Simulation summary

| crystal | system | functional | remark | result |
|---|---|---|---|---|
| the aqueous equilibrium [Ga(H2O)6]³⁺ + C4H4O6²⁻ ⇌ [Ga(C4H4O6)(H2O)4]⁺ + 2 H2O | ligand, in any protonation state: L-tartrate | r2SCAN-D4/SMD//B3LYP-D4 with 12 explicit outer waters | the same calculation in ωB97M-V/SMD missed its lab check; the method's mean absolute error on like measurements is 1.9 log units | log10 of the binding constant at 25 °C 6.8 |
| reaction [Y(HO2)2(H2O)5]⁺ + HO2⁻ ⇌ [Y(HO2)3(H2O)3] + 2 H2O in aqueous solution | ligand, in any protonation state: peroxide | ωB97M-V/SMD//B3LYP-D4 with no outer waters | this method missed its lab check; the method's mean absolute error on like measurements is 8.1 log units | log10 of the binding constant at 25 °C 12.3; standard Gibbs energy of reaction at 25 °C -70.5 kJ/mol |
| reaction [In(H2O)6]³⁺ + C3H6NO2⁻ ⇌ [In(C3H6NO2)(H2O)4]²⁺ + 2 H2O in aqueous solution | ligand, in any protonation state: L-alaninate | PBE0-D3(BJ)/SMD//B3LYP-D4 with 12 explicit outer waters | the same calculation in ωB97M-V/SMD missed its lab check; the method's mean absolute error on like measurements is 2.2 log units | log10 of the binding constant at 25 °C 10.4 |
| aqueous equilibrium [TeCl5]⁻ + Cl⁻ ⇌ [TeCl6]²⁻ | - | PBE0-D3(BJ)/SMD//B3LYP-D4 with 12 explicit outer waters | the same calculation in ωB97M-V/SMD missed its lab check; the method's mean absolute error on like measurements is 2.2 log units | log10 of the binding constant at 25 °C 2.0 |
| aqueous equilibrium [In(H2O)6]³⁺ + C2H4O7P2⁴⁻ ⇌ [In(C2H5O7P2)(OH)(H2O)3]⁻ + 2 H2O | ligand, in any protonation state: 1-hydroxyethane-1,1-diphosphonate | ωB97M-V/C-PCM//B3LYP-D4 with no outer waters | the same calculation in ωB97M-V/SMD missed its lab check | log10 of the binding constant at 25 °C 79.1 |
| [Co(H2O)6]³⁺ + C2H3O2⁻ ⇌ [Co(C2H3O2)(H2O)5]²⁺ + H2O in water | ligand, in any protonation state: acetate | r2SCAN-D4/SMD//B3LYP-D4 with 12 explicit outer waters | the same calculation in ωB97M-V/SMD missed its lab check; the method's mean absolute error on like measurements is 1.9 log units | log10 of the binding constant at 25 °C 5.8 |
| ligand substitution [Ni(H2O)6]²⁺ + SO4²⁻ ⇄ [Ni(SO4)(H2O)5]⁰ + H2O in aqueous medium | ligand, in any protonation state: sulfate | ωB97M-V/C-PCM//B3LYP-D4 with no outer waters | the same calculation in ωB97M-V/SMD missed its lab check | log10 of the binding constant at 25 °C 17.3 |
| the aqueous equilibrium [Zn(H2O)6]²⁺ + C2H4NO2⁻ ⇌ [Zn(C2H4NO2)(H2O)4]⁺ + 2 H2O | ligand, in any protonation state: glycinate | ωB97M-V/SMD//B3LYP-D4 with 12 explicit outer waters plus a DLPNO-CCSD(T) correction found without them | the same calculation in ωB97M-V/SMD missed its lab check; the method's mean absolute error on like measurements is 2.3 log units | log10 of the binding constant at 25 °C 8.6 |
| binding of the C3H3N2⁻ anion to [Zn(H2O)6]²⁺ yielding [Zn(C3H4N2)(OH)(H2O)3]⁺ + 2 H2O in water | ligand, in any protonation state: pyrazole | PBE0-D3(BJ)/SMD//B3LYP-D4 with no outer waters | the same calculation in ωB97M-V/SMD missed its lab check; the method's mean absolute error on like measurements is 8.8 log units | log10 of the binding constant at 25 °C 14.8 |
| complexation reaction [VF5(H2O)]²⁻ + F⁻ = [VF6]³⁻ + H2O in water | - | ωB97M-V/SMD//B3LYP-D4 with no outer waters | this method missed its lab check; the method's mean absolute error on like measurements is 8.1 log units | log10 of the binding constant at 25 °C 6.2; standard Gibbs energy of reaction at 25 °C -35.2 kJ/mol |
| reaction [ZrCl(H2O)7]³⁺ + Cl⁻ ⇌ [ZrCl2(H2O)6]²⁺ + H2O in aqueous solution | - | PBE0-D3(BJ)/SMD//B3LYP-D4 with no outer waters | the same calculation in ωB97M-V/SMD missed its lab check; the method's mean absolute error on like measurements is 8.8 log units | log10 of the binding constant at 25 °C 10.0 |
| the aqueous equilibrium [Cu(H2O)4]⁺ + C2H2O2S²⁻ ⇌ [Cu(C2H2O2S)(H2O)2]⁻ + 2 H2O | ligand, in any protonation state: thioglycolate | r2SCAN-D4/SMD//B3LYP-D4 with 12 explicit outer waters | the same calculation in ωB97M-V/SMD missed its lab check; the method's mean absolute error on like measurements is 1.9 log units | log10 of the binding constant at 25 °C 14.0 |
| aqueous reaction of [Cu(C3H4N2)(H2O)3]⁺ with C3H4N2 to form [Cu(C3H4N2)2]⁺ and 3 H2O | ligand, in any protonation state: pyrazole | ωB97M-V/SMD//B3LYP-D4 with 12 explicit outer waters plus a DLPNO-CCSD(T) correction found without them | the same calculation in ωB97M-V/SMD missed its lab check; the method's mean absolute error on like measurements is 2.3 log units | log10 of the binding constant at 25 °C 4.2 |
| ligand exchange reaction [Cu(H2O)6]²⁺ + CH5N → [Cu(CH5N)(H2O)5]²⁺ + H2O in water | ligand, in any protonation state: methylamine | ωB97M-V/SMD//B3LYP-D4 with no outer waters | this method missed its lab check; the method's mean absolute error on like measurements is 8.1 log units | log10 of the binding constant at 25 °C 7.3; standard Gibbs energy of reaction at 25 °C -41.8 kJ/mol |
| ligand exchange reaction [Cu(H2O)6]²⁺ + C2H3N3 → [Cu(C2H3N3)(H2O)5]²⁺ + H2O in water | ligand, in any protonation state: 1,2,4-triazole | r2SCAN-D4/SMD//B3LYP-D4 with no outer waters | the same calculation in ωB97M-V/SMD missed its lab check; the method's mean absolute error on like measurements is 8.8 log units | log10 of the binding constant at 25 °C 4.2 |
| [Fe(H2O)6]³⁺ + H2NSO3⁻ ⇌ [Fe(H2NSO3)(H2O)5]²⁺ + H2O in water | ligand, in any protonation state: sulfamate | PBE0-D3(BJ)/SMD//B3LYP-D4 with no outer waters | the same calculation in ωB97M-V/SMD missed its lab check; the method's mean absolute error on like measurements is 8.8 log units | log10 of the binding constant at 25 °C 6.5 |
| the aqueous equilibrium [CoF2(H2O)4]⁺ + F⁻ ⇌ [CoF3(H2O)3] + H2O | - | r2SCAN-D4/SMD//B3LYP-D4 with no outer waters | the same calculation in ωB97M-V/SMD missed its lab check; the method's mean absolute error on like measurements is 8.8 log units | log10 of the binding constant at 25 °C 16.9 |
| aqueous-phase ligand exchange [Cu(C2O4)(H2O)4] + C2O4²⁻ → [Cu(C2O4)2(H2O)]²⁻ + 3 H2O | ligand, in any protonation state: oxalate | ωB97M-V/SMD//B3LYP-D4 with 12 explicit outer waters | this method missed its lab check; the method's mean absolute error on like measurements is 1.8 log units | log10 of the binding constant at 25 °C 3.8; standard Gibbs energy of reaction at 25 °C -21.6 kJ/mol |
| reaction [Sn(H2O)5]²⁺ + C6H4O2²⁻ ⇌ [Sn(C6H4O2)(H2O)2] + 3 H2O in aqueous solution | ligand, in any protonation state: catecholate | PBE0-D3(BJ)/SMD//B3LYP-D4 with 12 explicit outer waters | the same calculation in ωB97M-V/SMD missed its lab check; the method's mean absolute error on like measurements is 2.2 log units | log10 of the binding constant at 25 °C 19.2 |
| reaction [Cu(CH2N5)(H2O)5]⁺ + CH2N5⁻ ⇌ [Cu(CH2N5)2(H2O)3] + 2 H2O in aqueous solution | ligand, in any protonation state: 5-aminotetrazolate | ωB97M-V/C-PCM//B3LYP-D4 with no outer waters | the same calculation in ωB97M-V/SMD missed its lab check | log10 of the binding constant at 25 °C 7.5 |
| the aqueous equilibrium [Ni(H2O)6]²⁺ + C4H4NO2⁻ ⇌ [Ni(C4H4NO2)(H2O)5]⁺ + H2O | ligand, in any protonation state: succinimidate | r2SCAN-D4/SMD//B3LYP-D4 with no outer waters | the same calculation in ωB97M-V/SMD missed its lab check; the method's mean absolute error on like measurements is 8.8 log units | log10 of the binding constant at 25 °C 12.1 |
| the aqueous equilibrium [Fe(H2O)6]³⁺ + C3H4N2 ⇌ [Fe(C3H4N2)(H2O)5]³⁺ + H2O | ligand, in any protonation state: pyrazole | r2SCAN-D4/SMD//B3LYP-D4 with no outer waters | the same calculation in ωB97M-V/SMD missed its lab check; the method's mean absolute error on like measurements is 8.8 log units | log10 of the binding constant at 25 °C 4.3 |
| aqueous equilibrium [Au(SO3)(H2O)]⁻ + SO3²⁻ ⇌ [Au(SO3)2]³⁻ + H2O | ligand, in any protonation state: sulfite | ωB97M-V/SMD//B3LYP-D4 with no outer waters | this method missed its lab check; the method's mean absolute error on like measurements is 8.1 log units | log10 of the binding constant at 25 °C 15.4; standard Gibbs energy of reaction at 25 °C -88.0 kJ/mol |
| aqueous equilibrium [La(H2O)9]³⁺ + C2H4O7P2⁴⁻ ⇌ [La(C2H4O7P2)(H2O)5]⁻ + 4 H2O | ligand, in any protonation state: 1-hydroxyethane-1,1-diphosphonate | r2SCAN-D4/SMD//B3LYP-D4 with no outer waters | the same calculation in ωB97M-V/SMD missed its lab check; the method's mean absolute error on like measurements is 8.8 log units | log10 of the binding constant at 25 °C 27.8 |